We ran r2SCAN meta-GGA on rhombohedral RuCo2PtAl4 in R-3m and found that its mean density of states in a window of roughly ±0.2 eV centred on E_F is 0.435 states/eV per atom, its Hill-averaged shear modulus G_H is 106.3 GPa, its Hill Young's modulus E_H is 272.1 GPa, its C11 is 361.3 GPa, its C12 is 136.8 GPa and its C13 is 119.1 GPa.
We ran r2SCAN meta-GGA on a (001)-oriented monoclinic Pd2AsSe surface in P2_1/c (8.5 Å film) and found that its surface energy is 0.8 J/m^2.
When a neutral platinum-site vacancy (V_Pt) (site 3 of 4) in tetragonal FePt9Ga2 in P4/mmm (48-atom cell, from the pure elements) is calculated with r2SCAN meta-GGA (remark: not the ground state), the E_form is 1.1 eV.
When a neutral Sb-on-Ni antisite (12-fold site) in MnNi5Sb in P4/mmm (28-atom cell) is calculated with r2SCAN meta-GGA, the mean density of states in a window of roughly ±0.4 eV centred on E_F is 0.548 states/eV per atom, the spin polarization ratio near the Fermi energy is -13.01 %, the total spin moment per cell is 21.33 μ_B and the maximum atom-resolved spin moment is 3.637 μ_B.